Relaxed structures from a DFT study of these cases:
- a Ga dangling bond (backed by three N) with Zn in place of the Ga near the interface of SiO2 on the polar faces of GaN
- a Ga dangling bond (backed by three N) near the interface of SiO2 on the polar faces of GaN

They can include metastable forms and reference structures, such as a clean host or a free molecule. Learned potentials proposed many of the starting structures, and made any amorphous part.

A periodic cell (Ga78H5N75O73Si33Zn), relaxed in r2SCAN:
265
Lattice="11.4786 0 0 -0.4415 11.4701 0 0.483 -0.349 25.1699" pbc="T T T"
N 2.302 8.858 0.431
N 8.46 7.214 0.506
N 4.591 11.127 0.6
N 9.382 4.193 0.698
N 6.249 4.891 0.743
N 3.221 5.743 0.717
N 0.118 6.491 0.716
N 5.411 8.022 0.685
N 1.889 0.474 0.841
N 1.01 3.479 0.847
N 10.71 9.574 0.821
N 7.72 10.365 0.838
N 10.314 1.198 0.903
N 7.197 1.936 0.894
N 4.11 2.733 0.965
Ga 4.072 9.359 1.215
Ga 8.015 5.443 1.266
Ga 1.88 7.073 1.266
Ga 10.254 7.746 1.254
Ga 7.198 8.558 1.323
Ga 1.03 10.101 1.314
Ga 6.757 0.123 1.382
Ga 3.718 0.894 1.353
Ga 8.977 2.442 1.436
Ga 2.763 4.006 1.438
Ga 11.123 4.749 1.363
Ga 4.997 6.213 1.371
Ga 0.564 1.714 1.499
Ga 5.88 3.196 1.524
Ga 9.454 10.899 1.491
N 1.898 7.053 3.25
N 10.252 7.783 3.243
N 4.091 9.325 3.215
N 6.753 0.127 3.341
N 3.678 0.899 3.332
N 11.148 4.73 3.321
N 8.061 5.503 3.255
N 4.986 6.263 3.312
N 7.191 8.543 3.275
N 1.022 10.078 3.276
N 0.584 1.686 3.419
N 8.953 2.445 3.388
N 5.868 3.198 3.438
N 2.766 3.985 3.371
N 9.419 10.853 3.414
Ga 0.12 6.529 3.906
Ga 8.508 7.268 3.936
Ga 5.414 8.057 3.919
Ga 2.349 8.823 3.929
Ga 10.743 9.547 3.946
Ga 1.911 0.384 3.965
Ga 10.29 1.177 4.025
Ga 7.192 1.906 4.007
Ga 4.083 2.688 4.006
Ga 1.001 3.481 4.002
Ga 9.377 4.247 3.965
Ga 6.317 5.005 3.978
Ga 3.216 5.777 3.951
Ga 7.636 10.322 3.969
Ga 4.545 11.086 3.957
N 1.895 0.383 5.919
N 7.18 1.915 5.942
N 1.002 3.465 5.935
N 9.377 4.247 5.916
N 6.31 5.006 5.924
N 3.231 5.764 5.9
N 0.13 6.522 5.88
N 8.509 7.279 5.899
N 5.429 8.053 5.891
N 2.353 8.831 5.891
N 10.751 9.557 5.899
N 7.639 10.325 5.924
N 4.549 11.09 5.92
N 10.291 1.165 5.971
N 4.078 2.697 5.958
Ga 8.944 2.453 6.54
Ga 5.866 3.219 6.549
Ga 11.152 4.732 6.539
Ga 1.909 7.041 6.508
Ga 10.274 7.791 6.539
Ga 9.418 10.82 6.546
Ga 6.759 0.129 6.567
Ga 3.654 0.89 6.553
Ga 0.599 1.675 6.572
Ga 2.752 3.998 6.573
Ga 8.059 5.512 6.592
Ga 4.989 6.275 6.569
Ga 7.192 8.548 6.568
Ga 4.115 9.311 6.572
Ga 1.018 10.082 6.576
N 1.932 7.046 8.436
N 6.77 0.133 8.524
N 3.647 0.888 8.501
N 0.612 1.666 8.533
N 8.931 2.45 8.466
N 5.86 3.226 8.492
N 2.724 4.011 8.525
N 11.149 4.708 8.487
N 5 6.273 8.531
N 10.27 7.792 8.494
N 7.205 8.555 8.534
N 4.133 9.308 8.546
N 9.439 10.806 8.495
N 8.041 5.508 8.555
N 1.019 10.09 8.553
Ga 10.273 1.166 9.023
Ga 4.072 2.71 9.05
Ga 0.166 6.515 9.012
Ga 7.174 1.944 9.13
Ga 9.376 4.218 9.137
Ga 2.339 8.796 9.148
Ga 4.552 11.123 9.128
Ga 1.912 0.392 9.235
Ga 0.97 3.45 9.212
Ga 6.272 4.981 9.234
Ga 3.229 5.793 9.187
Ga 8.518 7.283 9.202
Ga 5.471 8.025 9.209
Ga 10.752 9.539 9.209
Ga 7.679 10.337 9.17
N 10.235 1.169 10.898
N 4.048 2.708 10.927
N 0.23 6.508 10.877
N 7.146 1.949 11.075
N 9.355 4.205 11.074
N 3.259 5.838 11.117
N 2.374 8.807 11.096
N 7.744 10.363 11.119
N 4.547 11.134 11.111
N 6.224 4.952 11.242
N 8.515 7.272 11.181
N 5.504 8.054 11.228
N 1.931 0.402 11.288
N 0.863 3.404 11.293
N 10.794 9.481 11.25
Zn 2.715 4.01 11.498
Ga 4.135 9.328 11.482
Ga 11.102 4.836 11.631
Ga 6.805 0.158 11.697
Ga 3.756 1.033 11.729
Ga 0.429 1.554 11.737
Ga 8.933 2.411 11.665
Ga 5.738 3.112 11.709
Ga 10.356 7.59 11.674
Ga 9.539 10.898 11.681
Ga 8.018 5.449 11.763
Ga 1.897 7.005 11.8
Ga 7.278 8.621 11.895
Ga 1.098 10.034 11.917
Ga 4.938 6.271 11.956
O 10.622 6.043 13.071
O 10.967 0.327 13.197
O 4.889 2.049 13.193
H 1.651 6.961 13.303
O 6.661 -0.109 13.449
O 8.954 2.005 13.435
O 8.159 5.325 13.558
O 7.377 8.963 13.691
O 1.445 9.771 13.67
O 4.822 6.364 13.785
Si 9.579 5.591 14.246
Si 9.829 0.936 14.258
Si 7.067 10.39 14.406
Si 4.929 2.449 14.783
O 8.504 11.13 14.757
O 6.035 3.652 14.876
O 3.195 8.103 14.877
Si 2.382 9.502 14.935
O 3.529 10.666 14.946
O 10.091 4.258 14.981
Si 3.929 6.679 15.092
O 3.441 2.976 15.168
O 2.773 5.514 15.23
O 9.604 6.844 15.273
O 10.585 1.689 15.475
O 0.946 3.549 15.678
O 6.09 10.295 15.713
O 5.347 1.242 15.764
Si 10.863 3.221 15.941
Si 2.464 4.063 15.876
O 7.358 5.841 16.036
Si 4.709 11.108 15.973
Si 6.767 4.312 16.166
O 1.542 9.546 16.304
Si 8.503 6.951 16.439
O 4.749 6.756 16.529
O 7.889 3.283 16.699
O 8.166 8.529 16.657
O 10.497 9.861 16.843
O 5.621 4.434 17.312
O 10.331 3.353 17.483
O 2.677 4.139 17.452
Si 0.489 9.58 17.501
Si 9.017 9.652 17.48
O 4.208 10.795 17.478
O 8.118 10.984 17.675
Si 5.258 5.928 17.853
O 9.107 6.475 17.864
Si 8.797 3.201 18.051
O 0.511 8.156 18.294
O 0.903 10.785 18.523
O 6.589 6.442 18.676
O 8.547 1.821 18.836
Si 2.746 4.856 18.885
O 4.059 5.813 18.925
Si 4.865 -0.201 19.012
Si 8.001 0.309 18.989
O 9.37 9.192 19.001
O 6.41 0.246 19.131
O 8.329 4.367 19.085
Si 8.121 5.978 19.056
O 1.446 5.781 19.158
O 3.983 1.138 19.27
Si 0.982 7.277 19.575
O 2.881 3.629 19.905
O 4.014 10.024 19.993
Si 1.188 -0.158 20.057
O 2.265 8.012 20.228
O 1.646 1.378 20.292
Si 3.122 2.083 20.275
O 8.139 11.069 20.334
Si 9.426 10.098 20.353
O 8.587 6.624 20.453
O 10.685 11.1 20.474
O 11.226 7.108 20.634
Si 2.862 9.346 20.927
O 1.664 10.427 21.044
Si 9.769 7.355 21.289
O 9.488 8.943 21.468
O 3.968 2.202 21.646
O 5.337 0.037 22.327
O 3.245 8.908 22.451
Si 4.833 1.484 22.791
O 9.662 6.749 22.814
O 5.729 8.963 23.405
O 4.919 4.463 23.509
O 11.066 4.592 23.537
O 1.117 7.654 23.507
O 6.057 2.238 23.554
O 9.781 2.23 23.613
O 8.367 4.417 23.63
O 2.328 5.048 23.556
O 6.976 6.564 23.649
O 1.12 1.188 23.721
O 7.789 -0.247 23.793
O 4.281 6.908 23.798
O 8.323 8.637 23.821
Si 2.295 8.701 23.771
Ga 5.6 10.705 23.773
O 9.914 10.654 23.817
O 3.696 1.059 23.938
Ga 0.763 5.903 23.925
Si 8.532 7.05 23.934
O 1.666 10.207 23.86
Si 9.795 3.77 24.043
Ga 6.607 4.004 23.962
Ga 10.857 0.894 24.099
Si 3.778 5.382 24.09
Si 5.738 7.561 24.084
Si 8.447 10.171 24.236
Si 2.318 0.287 24.25
H 7.651 1.556 25.037
H 1.504 3.078 24.993
H 11.137 9.343 24.974
H 4.667 2.407 25.119

A periodic cell (Ga78H5N75O73Si33Zn, charge +1, net moment 1 μB), relaxed in r2SCAN:
265
Lattice="11.4786 0 0 -0.4415 11.4701 0 0.483 -0.349 25.1699" pbc="T T T"
N 2.302 8.859 0.435
N 8.459 7.215 0.512
N 4.592 11.128 0.605
N 9.381 4.195 0.705
N 6.249 4.895 0.749
N 3.222 5.745 0.722
N 0.117 6.492 0.719
N 5.41 8.024 0.689
N 1.889 0.474 0.847
N 10.709 9.575 0.828
N 7.72 10.366 0.846
N 10.314 1.199 0.909
N 7.196 1.938 0.9
N 1.009 3.48 0.854
N 4.108 2.734 0.967
Ga 4.07 9.36 1.215
Ga 8.016 5.446 1.268
Ga 1.878 7.075 1.265
Ga 10.253 7.746 1.253
Ga 7.198 8.56 1.324
Ga 1.029 10.101 1.315
Ga 6.758 0.125 1.384
Ga 3.717 0.894 1.353
Ga 8.978 2.443 1.438
Ga 2.761 4.008 1.44
Ga 11.122 4.751 1.364
Ga 4.996 6.216 1.374
Ga 0.563 1.715 1.5
Ga 5.878 3.198 1.524
Ga 9.454 10.9 1.494
N 10.252 7.784 3.248
N 4.091 9.327 3.221
N 6.752 0.129 3.347
N 3.678 0.9 3.337
N 11.148 4.731 3.326
N 8.061 5.504 3.261
N 4.986 6.265 3.318
N 1.898 7.055 3.255
N 7.191 8.545 3.281
N 1.022 10.079 3.282
N 0.584 1.687 3.425
N 8.953 2.446 3.394
N 5.867 3.199 3.442
N 2.766 3.987 3.376
N 9.419 10.854 3.421
Ga 0.12 6.53 3.906
Ga 8.508 7.27 3.937
Ga 5.414 8.06 3.92
Ga 2.349 8.825 3.93
Ga 10.744 9.547 3.947
Ga 1.911 0.384 3.966
Ga 10.29 1.177 4.026
Ga 7.192 1.907 4.008
Ga 4.082 2.688 4.005
Ga 1 3.482 4.003
Ga 9.377 4.248 3.965
Ga 6.317 5.006 3.978
Ga 3.216 5.779 3.951
Ga 7.636 10.323 3.97
Ga 4.544 11.087 3.958
N 1.895 0.384 5.925
N 7.178 1.918 5.948
N 1.001 3.466 5.941
N 9.376 4.249 5.922
N 6.309 5.008 5.929
N 3.231 5.766 5.905
N 0.13 6.524 5.886
N 8.509 7.282 5.905
N 5.429 8.056 5.897
N 2.352 8.833 5.898
N 10.751 9.559 5.906
N 7.638 10.327 5.929
N 4.548 11.093 5.927
N 10.29 1.166 5.977
N 4.077 2.699 5.963
Ga 8.943 2.455 6.54
Ga 5.864 3.222 6.549
Ga 11.151 4.735 6.539
Ga 1.907 7.045 6.507
Ga 10.274 7.794 6.541
Ga 9.417 10.822 6.547
Ga 6.757 0.131 6.569
Ga 3.652 0.893 6.555
Ga 0.597 1.675 6.573
Ga 2.751 4.001 6.57
Ga 8.058 5.514 6.592
Ga 4.99 6.279 6.568
Ga 7.191 8.552 6.57
Ga 4.115 9.315 6.574
Ga 1.017 10.084 6.579
N 1.934 7.048 8.441
N 6.769 0.135 8.53
N 3.646 0.891 8.508
N 0.612 1.666 8.538
N 8.93 2.451 8.471
N 5.858 3.228 8.497
N 2.722 4.013 8.53
N 11.15 4.71 8.493
N 5.003 6.276 8.535
N 10.273 7.793 8.5
N 7.206 8.556 8.538
N 9.44 10.805 8.5
N 8.042 5.509 8.561
N 4.133 9.311 8.553
N 1.021 10.09 8.562
Ga 10.272 1.165 9.027
Ga 0.168 6.516 9.017
Ga 7.173 1.944 9.133
Ga 4.071 2.712 9.052
Ga 9.377 4.216 9.139
Ga 4.552 11.126 9.133
Ga 1.913 0.393 9.243
Ga 0.968 3.446 9.211
Ga 6.274 4.982 9.237
Ga 3.234 5.794 9.182
Ga 8.52 7.285 9.205
Ga 5.472 8.03 9.213
Ga 2.343 8.797 9.153
Ga 10.752 9.54 9.215
Ga 7.68 10.339 9.174
N 10.231 1.172 10.902
N 4.039 2.72 10.933
N 0.239 6.51 10.884
N 7.137 1.956 11.079
N 9.359 4.205 11.077
N 3.269 5.831 11.117
N 2.38 8.799 11.105
N 7.742 10.367 11.123
N 4.541 11.145 11.116
N 6.223 4.956 11.246
N 8.517 7.275 11.183
N 5.504 8.061 11.233
N 1.931 0.404 11.297
N 0.865 3.399 11.298
N 10.794 9.482 11.257
Zn 2.7 4.025 11.504
Ga 4.136 9.338 11.498
Ga 11.101 4.844 11.645
Ga 6.802 0.164 11.707
Ga 8.928 2.413 11.674
Ga 5.734 3.122 11.73
Ga 10.355 7.593 11.691
Ga 9.534 10.901 11.691
Ga 3.751 1.04 11.754
Ga 0.419 1.547 11.757
Ga 8.019 5.458 11.771
Ga 1.894 7.01 11.817
Ga 7.277 8.626 11.905
Ga 1.093 10.035 11.931
Ga 4.946 6.287 11.973
O 10.614 6.056 13.071
O 10.968 0.334 13.198
O 4.883 2.05 13.194
H 1.665 6.926 13.319
O 8.946 1.998 13.436
O 6.653 -0.121 13.452
O 8.16 5.322 13.558
O 7.376 8.958 13.696
O 1.441 9.759 13.674
O 4.828 6.363 13.792
Si 9.825 0.936 14.268
Si 9.577 5.593 14.256
Si 7.063 10.384 14.416
O 8.504 11.125 14.75
Si 4.926 2.449 14.793
O 6.033 3.65 14.873
O 3.194 8.099 14.866
Si 2.382 9.498 14.943
O 3.527 10.662 14.943
O 10.099 4.254 14.966
Si 3.929 6.678 15.101
O 3.437 2.974 15.169
O 2.776 5.509 15.222
O 9.603 6.844 15.279
O 10.582 1.691 15.477
O 0.946 3.548 15.675
O 6.085 10.292 15.719
O 5.346 1.238 15.762
Si 10.864 3.223 15.944
Si 2.462 4.063 15.88
O 7.357 5.841 16.03
Si 4.703 11.105 15.98
Si 6.765 4.313 16.167
O 1.543 9.539 16.308
Si 8.499 6.952 16.446
O 4.746 6.759 16.534
O 7.889 3.285 16.696
O 8.163 8.53 16.657
O 10.497 9.853 16.842
O 5.616 4.436 17.308
O 10.328 3.362 17.48
O 2.674 4.149 17.453
Si 0.487 9.577 17.506
Si 9.017 9.649 17.484
O 4.196 10.794 17.48
O 8.12 10.983 17.671
Si 5.256 5.928 17.859
O 9.104 6.474 17.867
Si 8.794 3.202 18.051
O 0.513 8.155 18.301
O 0.899 10.784 18.525
O 6.589 6.442 18.677
O 8.548 1.819 18.83
Si 2.743 4.859 18.891
O 4.057 5.814 18.93
Si 4.862 -0.199 19.014
Si 7.999 0.309 18.985
O 9.368 9.189 19.004
O 6.408 0.247 19.12
O 8.324 4.365 19.086
Si 8.12 5.976 19.061
O 1.443 5.782 19.167
O 3.982 1.139 19.275
Si 0.982 7.278 19.585
O 2.88 3.629 19.905
O 4.015 10.029 20.001
Si 1.181 -0.158 20.058
O 2.266 8.011 20.239
O 1.636 1.379 20.289
Si 3.111 2.082 20.272
O 8.132 11.068 20.332
Si 9.419 10.096 20.355
O 8.587 6.619 20.459
O 10.68 11.097 20.479
O 11.226 7.114 20.644
Si 2.858 9.351 20.93
O 1.661 10.431 21.046
Si 9.767 7.357 21.292
O 9.476 8.943 21.473
O 3.947 2.196 21.653
O 5.372 0.054 22.323
O 3.244 8.927 22.46
Si 4.823 1.487 22.788
O 9.664 6.752 22.821
O 5.723 8.964 23.409
O 4.922 4.466 23.51
O 11.069 4.586 23.543
O 1.121 7.648 23.508
O 9.772 2.227 23.627
O 6.04 2.253 23.556
O 8.372 4.423 23.635
O 2.328 5.038 23.566
O 1.122 1.195 23.733
O 6.975 6.561 23.656
O 7.787 -0.243 23.806
O 4.282 6.905 23.799
O 8.314 8.637 23.831
Si 2.289 8.703 23.772
Ga 5.6 10.704 23.781
O 9.914 10.652 23.826
O 3.705 1.027 23.937
Ga 0.763 5.9 23.923
Si 8.532 7.051 23.937
O 1.643 10.202 23.872
Si 9.797 3.768 24.048
Ga 6.614 4.025 23.964
Ga 10.857 0.894 24.1
Si 3.776 5.382 24.094
Si 5.737 7.561 24.086
Si 8.446 10.172 24.241
Si 2.312 0.281 24.254
H 7.657 1.557 25.043
H 1.502 3.08 25
H 11.136 9.345 24.981
H 4.666 2.409 25.121

A periodic cell (Ga78H5N75O73Si33Zn, charge +2), relaxed in r2SCAN:
265
Lattice="11.4786 0 0 -0.4415 11.4701 0 0.483 -0.349 25.1699" pbc="T T T"
N 2.303 8.858 0.428
N 8.459 7.214 0.507
N 4.592 11.127 0.601
N 9.381 4.194 0.702
N 6.249 4.896 0.744
N 3.224 5.744 0.717
N 0.117 6.491 0.712
N 5.41 8.023 0.682
N 1.889 0.472 0.843
N 1.01 3.48 0.849
N 10.709 9.573 0.824
N 7.721 10.365 0.843
N 10.314 1.197 0.904
N 7.196 1.938 0.894
N 4.107 2.733 0.959
Ga 10.253 7.744 1.244
Ga 4.07 9.358 1.205
Ga 3.716 0.893 1.344
Ga 8.017 5.446 1.261
Ga 1.877 7.074 1.254
Ga 7.199 8.558 1.314
Ga 1.029 10.1 1.306
Ga 6.759 0.124 1.376
Ga 8.979 2.442 1.429
Ga 2.76 4.008 1.433
Ga 11.123 4.751 1.355
Ga 4.997 6.218 1.367
Ga 0.563 1.714 1.492
Ga 5.878 3.198 1.515
Ga 9.454 10.899 1.486
N 1.9 7.053 3.249
N 10.253 7.782 3.243
N 4.092 9.325 3.216
N 6.753 0.127 3.342
N 3.679 0.899 3.332
N 11.15 4.73 3.321
N 8.062 5.503 3.257
N 4.987 6.264 3.313
N 7.192 8.542 3.276
N 1.024 10.077 3.277
N 0.585 1.686 3.42
N 8.954 2.444 3.388
N 5.868 3.198 3.435
N 2.768 3.985 3.371
N 9.42 10.851 3.416
Ga 3.217 5.777 3.946
Ga 0.123 6.528 3.899
Ga 8.511 7.268 3.931
Ga 5.417 8.058 3.915
Ga 2.351 8.822 3.924
Ga 10.746 9.545 3.941
Ga 1.913 0.382 3.96
Ga 10.292 1.175 4.02
Ga 7.194 1.904 4.002
Ga 4.084 2.685 4
Ga 1.002 3.48 3.997
Ga 9.379 4.246 3.959
Ga 6.319 5.003 3.973
Ga 7.639 10.32 3.963
Ga 4.546 11.084 3.952
N 1.896 0.383 5.92
N 7.179 1.917 5.943
N 1.003 3.466 5.937
N 9.378 4.248 5.917
N 6.31 5.007 5.925
N 3.232 5.765 5.902
N 0.131 6.524 5.881
N 8.51 7.28 5.901
N 5.43 8.055 5.893
N 2.353 8.832 5.893
N 10.752 9.558 5.901
N 7.639 10.326 5.923
N 4.549 11.092 5.922
N 10.292 1.165 5.972
N 4.078 2.698 5.958
Ga 8.943 2.455 6.537
Ga 5.864 3.222 6.547
Ga 11.151 4.736 6.536
Ga 1.907 7.046 6.504
Ga 10.274 7.794 6.537
Ga 9.417 10.822 6.544
Ga 6.757 0.131 6.566
Ga 3.652 0.892 6.553
Ga 0.597 1.675 6.571
Ga 2.751 4 6.569
Ga 8.059 5.514 6.589
Ga 4.99 6.28 6.566
Ga 7.191 8.552 6.567
Ga 4.115 9.315 6.572
Ga 1.018 10.084 6.577
N 1.937 7.045 8.439
N 6.772 0.132 8.526
N 3.648 0.889 8.505
N 0.615 1.664 8.534
N 8.931 2.45 8.466
N 5.859 3.225 8.494
N 2.724 4.011 8.528
N 11.153 4.708 8.49
N 5.005 6.274 8.533
N 10.276 7.791 8.495
N 7.208 8.554 8.534
N 4.136 9.309 8.549
N 9.443 10.802 8.496
N 8.044 5.507 8.557
N 1.024 10.087 8.559
Ga 10.276 1.162 9.026
Ga 0.171 6.514 9.017
Ga 7.176 1.94 9.132
Ga 4.074 2.707 9.054
Ga 9.38 4.213 9.138
Ga 4.555 11.123 9.135
Ga 1.916 0.391 9.246
Ga 0.971 3.442 9.214
Ga 6.276 4.978 9.238
Ga 3.237 5.791 9.182
Ga 8.523 7.282 9.204
Ga 5.475 8.028 9.216
Ga 2.348 8.796 9.154
Ga 10.756 9.537 9.217
Ga 7.684 10.336 9.173
N 10.232 1.172 10.899
N 4.038 2.72 10.933
N 0.244 6.51 10.882
N 7.138 1.954 11.076
N 9.364 4.204 11.075
N 3.275 5.826 11.116
N 2.385 8.795 11.104
N 7.746 10.364 11.121
N 4.542 11.144 11.114
N 6.226 4.952 11.242
N 8.52 7.273 11.177
N 5.506 8.059 11.231
N 1.934 0.403 11.295
N 0.867 3.397 11.297
N 10.796 9.48 11.254
Zn 2.701 4.025 11.51
Ga 4.139 9.339 11.509
Ga 6.802 0.163 11.71
Ga 8.928 2.413 11.677
Ga 5.734 3.121 11.739
Ga 11.104 4.847 11.651
Ga 10.356 7.593 11.699
Ga 9.534 10.902 11.696
Ga 3.754 1.04 11.764
Ga 0.418 1.543 11.765
Ga 8.02 5.46 11.772
Ga 1.896 7.011 11.819
Ga 7.278 8.624 11.908
Ga 1.093 10.036 11.934
Ga 4.95 6.288 11.979
O 10.611 6.065 13.065
O 10.971 0.335 13.194
O 4.889 2.043 13.19
H 1.674 6.903 13.321
O 6.653 -0.141 13.448
O 8.942 1.986 13.432
O 8.165 5.32 13.554
O 7.382 8.949 13.695
O 1.443 9.756 13.67
O 4.836 6.362 13.791
Si 9.826 0.933 14.271
Si 9.58 5.594 14.259
Si 7.067 10.373 14.421
O 8.508 11.116 14.742
Si 4.931 2.448 14.795
O 3.192 8.094 14.848
O 6.04 3.647 14.864
O 10.11 4.248 14.945
Si 2.384 9.495 14.942
O 3.531 10.657 14.937
Si 3.932 6.676 15.1
O 3.442 2.972 15.162
O 2.781 5.505 15.212
O 9.609 6.843 15.279
O 10.584 1.69 15.472
O 0.951 3.544 15.664
O 6.086 10.284 15.718
O 5.353 1.232 15.754
Si 10.87 3.223 15.939
Si 2.466 4.061 15.876
O 7.363 5.84 16.021
Si 4.704 11.1 15.979
Si 6.768 4.314 16.162
O 1.543 9.536 16.304
Si 8.501 6.953 16.445
O 4.747 6.764 16.529
O 8.165 8.531 16.648
O 7.892 3.286 16.689
O 10.497 9.855 16.837
O 5.614 4.439 17.296
O 2.674 4.15 17.448
O 10.33 3.369 17.471
Si 0.486 9.576 17.502
Si 9.018 9.649 17.48
O 4.194 10.795 17.477
O 8.119 10.982 17.665
Si 5.257 5.93 17.855
O 9.105 6.477 17.867
Si 8.798 3.203 18.045
O 0.511 8.153 18.294
O 0.899 10.781 18.522
O 6.59 6.441 18.67
O 8.556 1.819 18.822
Si 2.743 4.864 18.886
O 4.058 5.817 18.924
Si 4.864 -0.193 19.009
Si 8.001 0.312 18.978
O 9.368 9.188 19
O 6.408 0.256 19.113
O 8.325 4.365 19.08
Si 8.12 5.975 19.058
O 1.445 5.786 19.165
O 3.98 1.144 19.27
Si 0.981 7.281 19.579
O 2.88 3.635 19.902
O 4.02 10.038 20.003
Si 1.177 -0.155 20.052
O 2.26 8.022 20.238
O 1.625 1.386 20.273
Si 3.1 2.085 20.259
O 8.13 11.07 20.327
Si 9.415 10.096 20.351
O 8.585 6.615 20.459
O 10.679 11.092 20.48
O 11.226 7.118 20.64
Si 2.856 9.361 20.922
O 1.667 10.45 21.047
Si 9.765 7.359 21.284
O 9.467 8.944 21.471
O 3.924 2.191 21.651
O 5.398 0.07 22.312
O 3.245 8.94 22.458
Si 4.811 1.49 22.776
O 9.67 6.755 22.819
O 5.717 8.965 23.405
O 6.022 2.266 23.548
O 4.924 4.465 23.503
O 11.075 4.575 23.54
O 1.124 7.643 23.5
O 9.761 2.221 23.632
O 8.378 4.428 23.63
O 2.327 5.03 23.565
O 1.123 1.2 23.733
O 6.974 6.555 23.651
O 7.786 -0.24 23.809
O 4.284 6.899 23.788
O 8.303 8.634 23.831
Si 2.285 8.704 23.761
O 9.915 10.648 23.826
Ga 5.6 10.704 23.776
O 3.71 1.004 23.929
Ga 0.76 5.896 23.908
Si 8.534 7.049 23.928
O 1.626 10.196 23.874
Si 9.798 3.765 24.041
Ga 6.622 4.043 23.954
Ga 10.857 0.891 24.087
Si 3.773 5.38 24.088
Si 5.739 7.56 24.076
Si 2.308 0.275 24.247
Si 8.446 10.169 24.236
H 7.664 1.554 25.038
H 1.501 3.08 24.994
H 11.136 9.344 24.976
H 4.665 2.409 25.113
